formula, symmetry, case, theory, remark, result
PdAu2Bi, P3m1, at 8 GPa, PBEsol, -, density of states within about 0.2 eV of the Fermi level 0.328 states/eV per atom
Sb2PI, R-3m, at 4.5 GPa, LAK, -, density of states within about 0.2 eV of the Fermi level 0.523 states/eV per atom; mean Fermi velocity 8.433 10⁵ m/s
HfNbC2, No. 166, -, LDA, -, density of states within about 0.2 eV of the Fermi level 0.322 states/eV per atom; mean Fermi velocity 6.293 10⁵ m/s
CuRu3Al2, P-3m1, on the lattice of NbRu3Al2, LDA, -, density of states within about 0.2 eV of the Fermi level 1.243 states/eV per atom
CsCl-type MgTl, -, biaxially strained by -0.75% in the (001) plane, AM05+SOC, -, density of states within about 0.2 eV of the Fermi level 0.368 states/eV per atom; mean Fermi velocity 12.22 10⁵ m/s
La2FeAlO6, No. 225, at 12 GPa, LAK, "doubtful: the run may have ended in a false, metastable or unconverged electronic or spin state", density of states within about 0.2 eV of the Fermi level 0.461 states/eV per atom; spin polarisation near the Fermi level -100 %; largest spin moment on one atom 0.872 μB
ZrNb2MoN4, Cm, "+3% biaxial strain in the (100) plane, other dimensions held", PBE, -, "density of states within about 0.2 eV of the Fermi level 0.382 states/eV per atom; energy relative to the unstrained cell 34.72 meV/atom; mean in-plane stress, positive in tension 15.17 GPa"
FeIrNi2, No. 25, uniaxial strain ε = +0.5% along [010], PBE, -, "density of states within about 0.2 eV of the Fermi level 1.188 states/eV per atom; spin polarisation near the Fermi level -2.46 %; largest spin moment on one atom 2.861 μB; energy relative to the unstrained cell 0.189 meV/atom; uniaxial stress, positive in tension 0.939 GPa"
vanadium(III) nitride (VN), No. 186, at 8 GPa, r²SCAN+SOC, -, density of states within about 0.2 eV of the Fermi level 0.433 states/eV per atom; mean Fermi velocity 2.405 10⁵ m/s
GeSi4C4Sn, P3m1, +1.6% biaxial strain in the (11-20) plane, LDA, -, density of states within about 0.2 eV of the Fermi level 0.152 states/eV per atom
dizirconium silicide (Zr2Si), No. 140, biaxially strained by +1.5% in the (001) plane, LDA, -, density of states within about 0.2 eV of the Fermi level 0.499 states/eV per atom
TaRuRhCo, No. 47, "+3% strain along [010], no Poisson relaxation", PBE, -, density of states within about 0.2 eV of the Fermi level 0.937 states/eV per atom; mean Fermi velocity 3.671 10⁵ m/s
niobium(IV) sulfide (NbS2), No. 164, -, LDA, -, density of states within about 0.2 eV of the Fermi level 0.519 states/eV per atom; mean Fermi velocity 5.083 10⁵ m/s
cubic ReO3, Pm-3m, "+1.5% biaxial strain in the (110) plane, other dimensions held", TPSS, doubtful, density of states within about 0.2 eV of the Fermi level 0.236 states/eV per atom
ZrTi5, P-6m2, -, SCAN, -, density of states within about 0.2 eV of the Fermi level 0.865 states/eV per atom
NaScFe2O4, No. 123, -, PBE, -, density of states within about 0.2 eV of the Fermi level 0.509 states/eV per atom; spin polarisation near the Fermi level -61.79 %; largest spin moment on one atom 2.727 μB